First-principles data

[hybrid DFT (HSE06)] Al6PAs5 (C222), Te substitutional on As (site 1 of 3), substitution level 1/10: substitution energy E_sub = 1.41 eV
[v2-sregTM] HfAuAg, (110) film, about 8 Å thick: electronic density of states near the Fermi level (within about 0.2 eV) = 0.592 states/eV per atom
[BEEF-vdW] Sr2Zn4AlGe3 (P-4m2), neutral Al on the Zn site (site 1 of 3), 30-atom cell, μi = μi(pure element) (remark: doubtful: it includes the strain energy of another functional's geometry): E_f = 0.10 eV
[HSE12] (1 1 0)-oriented ordered MgIn0.75Ga0.25 surface (P4/mmm), film thickness 9.1 Å: calculated bandgap energy = 0.00 eV
[DFT (PBEsol)] (1 1 0)-oriented Ti2MoAu surface (Fm-3m), film thickness 4.5 Å: electronic density of states near the Fermi level (within about 0.2 eV) = 1.059 states/eV per atom
[DFT (r2SCAN)] ZrTi2SnSe8 (C2/m), nanosheet, number of layers: 2 (remark: doubtful: the cells may differ in a second way, such as a distortion that only some of them made, so their differences needn't come from the stated change): electronic density of states near the Fermi level (within about 0.2 eV) = 0.103 states/eV per atom
[MS1] SrAuZn2Sn (I4mm), neutral Sr vacancy, 25-atom cell: electronic density of states near the Fermi level (within about 0.4 eV) = 0.397 states/eV per atom
[DFT (r2SCAN)] MgFeBi2O6 (R3): electronic density of states near the Fermi level (within about 0.4 eV) = 0.228 states/eV per atom, spin polarization ratio near the Fermi energy = 98.68 %, highest spin moment of any atom = 3.348 μ_B
[hybrid DFT (HSE06)] Zr6CuBi2 (P31m), Sb substitutional on Bi, substitution level 1/6: electronic density of states near the Fermi level (within about 0.4 eV) = 0.587 states/eV per atom
[PET-OMat-S+D3(BJ) (machine-learned potential)] W3Mo2S6Se4 (Cm): Hill shear modulus = 35.38 GPa, aggregate Young's modulus Y (VRH) = 87.52 GPa, Poisson's ratio (Voigt–Reuss–Hill average) = 0.237
[SevenNet-0 (machine-learned potential)] (11-20)-oriented Ga3N2P surface (P3m1), film thickness 8.5 Å: E_surf = 0.38 J/m2
[DFT (PBEsol)] NiSeO3 (nickel(II) selenite) (Pnma) (remark: not the ground state): highest spin moment of any atom = 1.580 μ_B [experiment: ordered moment 2.11 μB (perovskite, for Ni, 2.3 K, neutron powder diffraction)]
[DFT-LDA] Fe3Ga2Ge4 (Cmcm) (remark: doubtful: it includes the strain energy of another functional's geometry): enthalpy of formation = -0.16 eV/atom
[hybrid DFT (HSE06)] NbMo3As6 (Cm), neutral Nb on the Mo site (next to 6 As, 3 Mo and 2 Nb), cell size N_atoms = 30: electronic density of states near the Fermi level (within about 0.4 eV) = 0.327 states/eV per atom
[HSEsol+SOC] (1 0 1)-oriented RaZnPF surface (P4/nmm), film thickness 7.6 Å: conduction band minimum below the vacuum level = 2.71 eV
[DFT (PBEsol)] (11-20)-oriented MgLa2VO6 surface (R-3), film thickness 8.3 Å (remark: doubtful: the result may have an error that comes from the set-up or the analysis): highest spin moment of any atom = 1.001 μ_B